First-principles data

crystal  space group  system  method  remark  calculated band gap [eV]
Cu2ErMg  Fm-3m  -  HISS  not the ground state  0.00
Ga5N3O3  Pmm2  on the lattice of Al5N3O3  GW (G0W0@r2SCAN)  -  3.82